Q: What does rev-vdW-DF2//r²SCAN+rVV10 give for Ir(100) slab, initially bare, with F surface coverage of 27.2 atoms per square nanometre (1.18 nm^2 surface supercell) (remark: a rebuilt layer, which a real surface needn't reach; r2SCAN+rVV10 missed its lab check on level shifts)?
A: The work function is 7.88 eV and the modification-induced work function change, ΔΦ is 2.07 eV.

Task: estimate the PBEsol on rescaled r²SCAN geometries result for an unsupported (100) film with a thickness of 0.22 nm, made of C1 Ta1 (Fm-3m) (1 monolayer) (remark: this method missed its lab check on elements' work functions).
Answer: work function 4.56 eV

Q: What does RPBE on rescaled r²SCAN geometries give for a free-standing 0.84 nm thick (10-10) film of MoP (P-6m2) (6 atomic layers, unlike faces with the top one P-terminated, with 9.7 O atoms/nm² adsorbed in an ordered layer on the top face) (remark: this method missed its lab check on elements' work functions)?
A: The electron work function W, mean of the top and bottom sides is 5.37 eV.

Task: estimate the rev-vdW-DF2//r²SCAN+rVV10 result for initially bare Au(111), after adsorbing 3.4 F per nm² (0.87 nm² cell) (remark: r2SCAN+rVV10 missed its lab check on level shifts).
Answer: work function 6.33 eV and modification-induced work function change, ΔΦ 0.89 eV

Task: estimate the r²SCAN+rVV10 result for W(110) with 10.6 Cl atoms per nm² coadsorbed with a pre-existing (2×1) half monolayer of O in three-fold hollow sites (1.13 nm^2 surface supercell) (remark: a rebuilt layer, which a real surface needn't reach; this method missed its lab check on level shifts).
Answer: work function 6.19 eV and modification-induced work function change, ΔΦ 1.06 eV

Task: estimate the r²SCAN+rVV10 result for Nb(110) slab, initially bare, with S surface coverage of 6.5 atoms per square nanometre (0.92 nm^2 surface supercell) (remark: this method missed its lab check on level shifts).
Answer: work function 5.33 eV and modification-induced work function change, ΔΦ 0.64 eV

Q: What does RPBE//r²SCAN+rVV10 give for Rh(111) slab, initially bare, with Br surface coverage of 16.1 atoms per square nanometre (0.75 nm^2 surface supercell) (remark: a rebuilt layer, which a real surface needn't reach; r2SCAN+rVV10 missed its lab check on level shifts; r2SCAN+rVV10's magnetism here may be an artefact)?
A: The work function is 6.40 eV and the modification-induced work function change, ΔΦ is 1.41 eV.

Q: What does rev-vdW-DF2 give for layer of Cl adatoms on the Al-terminated (10-11) surface of Ni<sub>2</sub>Al<sub>3</sub> (cell cross-section 1.21 nm^2) (remark: the surface itself rearranges)?
A: The φ (coverage 11.6 nm⁻²) is 5.26 eV and the average net Bader charge on each adsorbate at 11.6 nm^-2 is -0.83 e.

Q: What does r2SCAN meta-GGA give for a free-standing 1.26 nm diameter [111] nanowire of ScAl (Pm-3m) (38 atoms per repeat, as Al19Sc19) (remark: this method missed its lab check on elements' work functions; partly reconstructed from the ideal cut; magnetic here, unlike the bulk, perhaps spuriously)?
A: The work function is 3.53 eV.

Task: estimate the r2SCAN meta-GGA result for a free-standing 0.81 nm diameter [010] nanowire of Ni2Si (Pnma) (18 atoms per repeat, as Ni12Si6) (remark: this method missed its lab check on elements' work functions; partly reconstructed from the ideal cut).
Answer: work function 4.58 eV

Task: estimate the PBEsol on rescaled r²SCAN geometries result for an unsupported (110) film with a thickness of 1.06 nm, made of Al1 Os1 (Pm-3m) (5-atomic-layer-thick film) (remark: this method missed its lab check on elements' work functions).
Answer: work function 4.98 eV

Q: What does RPBE//r²SCAN+rVV10 give for Al(100) slab, initially bare, with I surface coverage of 12.6 atoms per square nanometre (1.27 nm^2 surface supercell) (remark: a lower structure may exist; a rebuilt layer, which a real surface needn't reach; r2SCAN+rVV10 missed its lab check on level shifts)?
A: The work function is 5.12 eV and the modification-induced work function change, ΔΦ is 0.89 eV.

Q: What does r2SCAN meta-GGA give for a free-standing 1.8 nm thick (100) film of HfN (Fm-3m) (8 atomic layers) (remark: this method missed its lab check on elements' work functions)?
A: The work function is 2.10 eV.

Q: What does rev-vdW-DF2//r²SCAN+rVV10 give for S-adsorbed ZrN(100) (θ = 14.3 S/nm², initially adsorbate-free surface) (0.84 nm^2 surface supercell) (remark: a rebuilt layer, which a real surface needn't reach; its electronic state is in doubt; the slab may be too thin)?
A: The work function is 5.04 eV and the modification-induced work function change, ΔΦ is 2.31 eV.

Q: What does PBEsol on rescaled r²SCAN geometries give for a freestanding NW (wire axis ∥ [2-1-10], D = 1.18 nm) of Si2 Ta1 (P6<sub>2</sub>22) (Ta<sub>12</sub>Si<sub>24</sub> per period, 36 atoms in total) (remark: this method missed its lab check on elements' work functions; partly reconstructed from the ideal cut)?
A: The work function is 4.39 eV.

Task: estimate the rev-vdW-DF2//r²SCAN+rVV10 result for initially bare Ru(10-10), after adsorbing 8.7 H per nm² (0.92 nm² cell) (remark: its electronic state is in doubt; r2SCAN+rVV10 missed its lab check on level shifts; r2SCAN+rVV10's magnetism here may be an artefact).
Answer: work function 5.73 eV and modification-induced work function change, ΔΦ 0.72 eV